Simulation summary

| Formula | Space group | Functional | Reflectance (450 nm) [%] | Reflectance (550 nm) [%] | Reflectance (633 nm) [%] | Reflectance (650 nm) [%] |
|---|---|---|---|---|---|---|
| Rh₄Zn₂AlSn | #123 | r²SCAN | 48 | 52 | 50 | 50 |
| Ca₅ScZn₆ | #65 | r²SCAN | 52 | 49 | 50 | 52 |
| LaSc2Ir2 | I4/mmm | r²SCAN | 52 | 46 | 47 | 49 |
| HfRhPtIn | #216 | r²SCAN | 42 | 35 | 31 | 34 |
| Sr₄Pd₃Sn | #25 | r²SCAN | 41 | 45 | 44 | 44 |
| Mg₂Pt₄ZnSi₃ | #115 | r²SCAN | 55 | 60 | 62 | 62 |
| Sr2Ag5Zn2 | P4/mmm | r²SCAN | 76 | 79 | 78 | 78 |
| MgAg₅In₂ | #139 | r²SCAN | 62 | 78 | 85 | 85 |